Mn2Fe5Co (P4mm, tetragonal) / MEAM (force field) / elastic constant C44 110.6 GPa / Poisson's ratio (Hill average) 0.313 / longitudinal speed of sound in a polycrystal 5.783 km/s / transverse speed of sound in a polycrystal 3.019 km/s / elastic Debye temperature 442.4 K